the reaction MoCp(CO)2(NO)* → MoCp(CO)2* + NO* on Mo(110) precovered with 4.6 H per nm², 1.75 nm² cell
functional: harmonic transition-state theory on optB88-vdW//rev-vdW-DF2
remark: the same calculation in rev-vdW-DF2 missed its lab check on clean surfaces' barriers; only an estimate, as no saddle converged; may be too fast, as any rise to the separated fragments isn't counted
log10 of the forward rate constant in s⁻¹ (200 °C): 6.2
log10 of the forward rate constant in s⁻¹ (300 °C): 7.4
log10 of the forward rate constant in s⁻¹ (400 °C): 8.3
log10 of the reaction probability per collision from the gas (300 °C, if the layer doesn't block it): 0.0

freestanding Hf$_{0.5}$Zr$_{0.5}$O$_{2}$ membrane with (211) faces and 5 cation layers, derived from the antipolar orthorhombic Pbca polymorph, orientation given in the axes of a 10.0 × 5.2 × 5.1 Å cell, Hf planes alternating with Zr planes, both faces clean
functional: r2SCAN+rVV10
remark: not checked against measurements
mean bond length of O bound to 2 cations (at the face with the lower vacuum level): 1.99 Å
mean Bader charge of O bound to 2 cations (at the face with the lower vacuum level): -1.26 e
mean bond length of O bound to 3 cations (at the face with the lower vacuum level): 2.16 Å
mean Bader charge of O bound to 3 cations (at the face with the lower vacuum level): -1.34 e
mean bond length of O bound to 4 cations (at the face with the lower vacuum level): 2.18 Å
mean Bader charge of O bound to 4 cations (at the face with the lower vacuum level): -1.34 e

Mo(110)/P21/c-HfO$_{2}$(001)/Mo(110) heterostructure in short circuit, 8 cation planes thick, clamped to the polar phase's lattice, twofold axis a along the polar phase's long axis, bcc Mo strained to fit the film, abrupt single-domain model
functional: PBEsol on r2SCAN+rVV10 geometries
remark: not checked against measurements
out-of-plane electric field in the film (magnitude): 0.0 MV/cm

amorphous InGaZnO$_{4}$ generated with a cooling rate of 270 K/ps, O atom (neighbours Zn at 1.93 Å (which has 4 O), Zn at 2.05 Å (4 O), In at 2.18 Å (6 O), In at 2.39 Å (6 O); 2.59 Å from the defect) at an O vacancy (charge 0; the missing O was bonded to 1 In, 1 Ga and 2 Zn; nearest metals Ga at 1.5 Å, Zn at 1.8 Å, In at 2.3 Å, Zn at 2.6 Å and Ga at 3.4 Å)
functional: r2SCAN ΔSCF
remark: not checked against measurements; a learned potential made the glass; the structure isn't a minimum in HSE06; includes a lasting rearrangement of the glass
core-level O 1s binding-energy shift (relative to its element's mean in the defect-free film): -0.35 eV

V_O + Cl near the interface of a-SiO$_{2}$ on a-InGaZnO$_{4}$ (model 2), 3.2 Å from interface 1 on the amorphous InGaZnO$_{4}$ side
functional: HSE06
remark: one site in one model; a nearby site is lower; a lower state of another sort isn't counted; a lower structure may be missing; not checked against measurements
passivation reaction energy (negative if exothermic) exchanging atoms with Cl2 molecules (Fermi level at mid-gap of amorphous InGaZnO4): -1.35 eV
passivation reaction energy (negative if exothermic) from HCl, releasing 1/2 H2 (Fermi level at mid-gap of amorphous InGaZnO4): -0.37 eV

elementary step cyclo[C(CH$_{2}$CH$_{3}$)CH$_{2}$CH$_{2}$CH$_{2}$CH$_{2}$CH$_{2}$]* → cyclo[C(CH$_{2}$CH$_{3}$)CH$_{2}$CH$_{2}$CH$_{2}$CH$_{2}$CH]* + H* on the Ru(10$\bar{1}$5) surface
functional: harmonic transition-state theory on optB88-vdW//rev-vdW-DF2
remark: the same calculation in rev-vdW-DF2 missed its lab check on barriers
log10 of the forward rate constant in s⁻¹ (200 °C): 11.2
log10 of the forward rate constant in s⁻¹ (300 °C): 11.6
log10 of the forward rate constant in s⁻¹ (400 °C): 11.8
log10 of the backward rate constant in s⁻¹ (300 °C, per site at unit coverages): 5.1

cluster of 3 Ag atoms on the clean Ta termination of θ-TaN(0001), most stable configuration found, no reaction with the surface
functional: PBEsol
remark: the same calculation in r2SCAN+rVV10 missed its lab check
binding energy per atom against isolated adatoms (positive if bound): 0.06 eV
energy to detach one atom as an isolated adatom: 0.14 eV
energy per atom relative to the bulk metal: -0.37 eV
binding energy per atom against free atoms (positive if bound): 3.46 eV

a-Ga-Zn-O (cation ratio Ga:Zn = 2:1), O atom (neighbours Ga at 1.85 Å (which has 3 O), Ga at 1.97 Å (5 O), Zn at 2.06 Å (4 O), Ga at 2.17 Å (5 O); 3.34 Å from the defect) at an O vacancy (charge +1; the missing O was bonded to 2 Ga and 2 Zn; nearest metals Ga at 1.8 Å, Zn at 2.1 Å, Ga at 2.4 Å, Zn at 2.5 Å and Ga at 3.4 Å)
functional: HSE06 on r2SCAN geometries
remark: not checked against measurements; a learned potential made the glass; this form is never the stable one in HSE06
isotropic ¹⁷O hyperfine coupling: -49.2 MHz
principal ¹⁷O hyperfine value (smallest in size): -38.7 MHz
principal ¹⁷O hyperfine value (middle in size): -39.3 MHz
principal ¹⁷O hyperfine value (largest in size): -69.5 MHz

zinc blende Al0.83Sc0.17N with Lu on 8.33% of the cation sites, stress-free, one quasi-random Al36Sc8Lu4N48 cell
functional: r2SCAN+rVV10
mean Bader charge of Al: 2.48 e
mean Bader charge of Sc: 1.86 e
mean Bader charge of Lu: 1.90 e
mean Bader charge of N: -2.33 e

Al$_{3}$Ni$_{5}$ (space group Cmmm), off-center Cl_Ni, Ni(4h), setting with a < b
functional: PBEsol
remark: not checked against measurements
formation energy relative to that of Cl's most stable site (extreme Ni-rich limit, where a native defect costs no energy): 0.67 eV
formation energy relative to that of Cl's most stable site (extreme Al-rich limit, where a native defect costs no energy): 0.12 eV
formation energy relative to that of Cl's most stable site (chemical potentials midway between their two extremes): 0.21 eV

neutral Nb atom interacting with a neutral In atom in vacuum, energies in the center-of-mass system, collision at zero impact parameter, lowest state found
functional: scalar-relativistic Hartree-Fock
remark: not checked against measurements
distance of closest approach (at 1 eV): 2.304 Å
distance of closest approach (at 3 eV): 2.120 Å
distance of closest approach (at 10 eV): 1.836 Å
distance of closest approach (at 30 eV): 1.539 Å
distance of closest approach (at 100 eV): 1.210 Å
distance of closest approach (at 300 eV): 0.940 Å

cubic diamond (C), carbon-hydrogen pair (C$_\text{i}$–H$_\text{i}$), charge +1, Cs symmetry, local vibrational mode: the 2nd highest of 6 found about its light atoms
functional: PBEsol at r2SCAN's lattice
harmonic wavenumber: 1841 cm-1